First-principles data

| compound | symmetry | case | theory | remark | result |
|---|---|---|---|---|---|
| wurtzite AlN | - | Zn dopant on an Al site complexed with H in an interstitial position, total magnetic moment 1 μB for q = -1 and 0 μB for q = -2 | HISS | one charge is never the lowest (negative U); the pair isn't bound at some charges; such barriers missed their lab check, and real ones can be far lower | classical barrier for electron capture at charge state -1 (configuration-coordinate diagram) 0.38 eV; Marcus-theory energy barrier to electron capture, initial charge -1 0.51 eV; hole capture barrier from Marcus theory (initial charge state -2) 0.47 eV |
| baddeleyite-type HfO2 | - | C dopant on an O site complexed with a Sn dopant on a Hf site, 3-coordinate O site, mean O–Hf bond length 2.08 Å, spin-only moments 2 μB (charge 0) and 1 μB (charge -1), charge -1 in a higher-lying local minimum | HISS | one charge is never the lowest (negative U); the spin is unsure; the host also self-traps holes; such barriers missed their lab check, and real ones can be far lower | classical activation energy for hole capture at charge -1, from the CC diagram 2.00 eV; hole capture barrier from Marcus theory (initial charge state -1) 1.63 eV |
| diamond cubic Si | - | substitutional Ga complexed with substitutional Ga, total magnetic moment 1 μB for q = -1 and 0 μB for q = -2 | HSE06 | the pair isn't bound at some charges; from an extrapolated curve; such barriers missed their lab check, and real ones can be far lower | classical activation energy for hole capture at charge -2, from the CC diagram 1.05 eV |
| monoclinic ZrO2 | P21/c | F dopant on an O site, 3-coordinate O site, mean O–Zr bond length 2.09 Å, spin-only moments 0 μB (charge +1) and 1 μB (charge 0) | DD-r2SCAN | from an extrapolated curve; such barriers missed their lab check, and real ones can be far lower | classical barrier for electron capture at charge state +1 (configuration-coordinate diagram) 0.02 eV; Marcus-theory energy barrier to electron capture, initial charge +1 0.03 eV |
| ordered Hf0.5Zr0.5O2 | Pc | O self-interstitial, total magnetic moment 0 μB for q = 0 and 1 μB for q = -1 | DD-r2SCAN | a lower electronic state was found; one charge is never the lowest (negative U); from an extrapolated curve; such barriers missed their lab check, and real ones can be far lower | classical barrier for electron capture at charge state 0 (configuration-coordinate diagram) 0.05 eV; Marcus-theory energy barrier to electron capture, initial charge 0 0.01 eV |
| zincite (ZnO) | - | Cu dopant on a Zn site complexed with a missing O atom, total magnetic moment 0 μB for q = +1 and 1 μB for q = 0 | HISS | a lower electronic state was found; one charge is never the lowest (negative U); one vibration describes it poorly; the carrier changes its orbital on the way; such barriers missed their lab check, and real ones can be far lower | classical activation energy for hole capture at charge 0, from the CC diagram 0.00 eV |
| 4H-SiC | - | C-on-Si antisite defect complexed with a Mg dopant on a Si site, hk configuration on the Si sublattice, M = 2 μB (q = 0) and 1 μB (q = -1), metastable geometry in the -1 charge state | HISS | the spin is unsure; from an extrapolated curve; such barriers missed their lab check, and real ones can be far lower | classical barrier for electron capture at charge state 0 (configuration-coordinate diagram) 2.28 eV; classical activation energy for hole capture at charge -1, from the CC diagram 0.21 eV |
| C | Fd-3m | substitutional Pt, total magnetic moment 3 μB for q = -1 and 2 μB for q = -2 | HSE06 | such barriers missed their lab check, and real ones can be far lower | classical barrier for electron capture at charge state -1 (configuration-coordinate diagram) 0.03 eV; Marcus-theory energy barrier to electron capture, initial charge -1 0.03 eV |
| α-quartz SiO2 | P3221 | C on O's site next to interstitial Li, net spin 2 μB at charge +1 and 1 μB at charge 0, in a metastable form at charge +1 | HSE06 | a lower electronic state was found; the pair isn't bound at some charges; such barriers missed their lab check, and real ones can be far lower | classical activation energy for hole capture at charge 0, from the CC diagram 0.05 eV; hole capture barrier from Marcus theory (initial charge state 0) 0.02 eV |
| anatase TiO2 | I41/amd | Cu on Ti's site, net spin 3 μB at charge 0 and 2 μB at charge -1 | HISS | the same atoms are lower as another defect; a real capture probably passes through an excited state; the host also self-traps holes; such barriers missed their lab check, and real ones can be far lower | classical activation energy for hole capture at charge -1, from the CC diagram 0.00 eV; hole capture barrier from Marcus theory (initial charge state -1) 0.00 eV |
| corundum (Al2O3) | - | Tc dopant on an Al site, total magnetic moment 2 μB for q = 0 and 1 μB for q = -1 | r²SCAN | such barriers missed their lab check, and real ones can be far lower | classical barrier for electron capture at charge state 0 (configuration-coordinate diagram) 0.43 eV; Marcus-theory energy barrier to electron capture, initial charge 0 0.42 eV |
| c-In2O3 | - | missing In atom complexed with F in an interstitial position, 6-coordinate In site, mean In–O bond length 2.19 Å, spin-only moments 2 μB (charge 0) and 1 μB (charge -1) | DD-r2SCAN | the same atoms are lower as another defect; one charge is never the lowest (negative U); such barriers missed their lab check, and real ones can be far lower | classical barrier for electron capture at charge state 0 (configuration-coordinate diagram) 0.08 eV |
| zinc-blende GaAs | - | Ag dopant on a Ga site, total magnetic moment 1 μB for q = -1 and 0 μB for q = -2 | HISS | from an extrapolated curve; such barriers missed their lab check, and real ones can be far lower | classical activation energy for hole capture at charge -2, from the CC diagram 0.68 eV |
| hexagonal La2O3 | - | O self-interstitial, total magnetic moment 1 μB for q = -1 and 0 μB for q = -2 | HISS | one charge is never the lowest (negative U); the carrier changes its orbital on the way; such barriers missed their lab check, and real ones can be far lower | classical barrier for electron capture at charge state -1 (configuration-coordinate diagram) 0.87 eV; Marcus-theory energy barrier to electron capture, initial charge -1 0.98 eV |
| ceria (CeO2) | Fm-3m | missing O atom, total magnetic moment 0 μB for q = +2 and 1 μB for q = +1 | DD-r2SCAN | such barriers missed their lab check, and real ones can be far lower | classical activation energy for hole capture at charge +1, from the CC diagram 1.62 eV |
| ZrSiO4 | I41/amd | vacancy of Zr, net spin 2 μB at charge +2 and 1 μB at charge +1 | DD-r2SCAN | a real capture probably passes through an excited state; from an extrapolated curve; such barriers missed their lab check, and real ones can be far lower | classical activation energy for hole capture at charge +1, from the CC diagram 0.01 eV |
| monoclinic Ga2O3 | - | Zr dopant on a Ga site complexed with a missing Ga atom, Ga sites: CN = 4 to O, d_avg = 1.84 Å, and CN = 4 to O, d_avg = 1.84 Å, M = 1 μB (q = -1), 0 μB (q = -2), metastable at q = -1 | HSE06 | it has rearranged away from the named sites; one charge is never the lowest (negative U); the carrier changes its orbital on the way; such barriers missed their lab check, and real ones can be far lower | classical barrier for electron capture at charge state -1 (configuration-coordinate diagram) 0.34 eV; Marcus-theory energy barrier to electron capture, initial charge -1 0.46 eV |
| BN | F-43m | N on B's site, net spin 1 μB at charge -1 and 0 μB at charge -2, in a metastable form at charge -1 | HSE06 | such barriers missed their lab check, and real ones can be far lower | classical barrier for electron capture at charge state -1 (configuration-coordinate diagram) 0.01 eV; Marcus-theory energy barrier to electron capture, initial charge -1 0.02 eV |
| rutile SnO2 | P42/mnm | Ca dopant on a Sn site, total magnetic moment 3 μB for q = +1 and 2 μB for q = 0 | r²SCAN | the spin is unsure; a lower electronic state was found; one charge would lose its carrier to a band; from an extrapolated curve; such barriers missed their lab check, and real ones can be far lower | classical barrier for electron capture at charge state +1 (configuration-coordinate diagram) 2.36 eV |
| antiferrodistortive SrTiO3 | - | Re dopant on a Ti site, total magnetic moment 2 μB for q = +1 and 3 μB for q = 0 | HISS | depends on the cell's size; may include a distortion of the host itself; such barriers missed their lab check, and real ones can be far lower | classical barrier for electron capture at charge state +1 (configuration-coordinate diagram) 0.01 eV; Marcus-theory energy barrier to electron capture, initial charge +1 0.01 eV; hole capture barrier from Marcus theory (initial charge state 0) 0.78 eV |
| cubic Sc2O3 | - | missing O atom, total magnetic moment 0 μB for q = +2 and 1 μB for q = +1 | DD-r2SCAN | such barriers missed their lab check, and real ones can be far lower | classical barrier for electron capture at charge state +2 (configuration-coordinate diagram) 0.66 eV; Marcus-theory energy barrier to electron capture, initial charge +2 0.58 eV; classical activation energy for hole capture at charge +1, from the CC diagram 1.83 eV; hole capture barrier from Marcus theory (initial charge state +1) 1.59 eV |
| zinc-blende InP | F-43m | Pt on In's site, net spin 3 μB at charge 0 and 2 μB at charge -1 | HISS | the spin is unsure; from an extrapolated curve; such barriers missed their lab check, and real ones can be far lower | classical activation energy for hole capture at charge -1, from the CC diagram 0.52 eV |
| InGaZnO4 | P2/m | Li dopant on a Zn site complexed with a N dopant on an O site, cation-ordered structure, O site coordinated by 2 Ga + 2 Zn, average distance 2.03 Å, total magnetic moment 0 μB for q = 0 and 1 μB for q = -1, metastable configuration for q = 0 | HSE06 | one charge is never the lowest (negative U); a lower electronic state was found; such barriers missed their lab check, and real ones can be far lower | classical barrier for electron capture at charge state 0 (configuration-coordinate diagram) 0.99 eV; Marcus-theory energy barrier to electron capture, initial charge 0 1.48 eV; classical activation energy for hole capture at charge -1, from the CC diagram 0.06 eV; hole capture barrier from Marcus theory (initial charge state -1) 0.07 eV |
| hexagonal GaN | - | Ca dopant on a Ga site complexed with a S dopant on a N site, total magnetic moment 1 μB for q = +1 and 0 μB for q = 0 | r²SCAN | one charge would lose its carrier to a band; such barriers missed their lab check, and real ones can be far lower | classical activation energy for hole capture at charge 0, from the CC diagram 0.09 eV |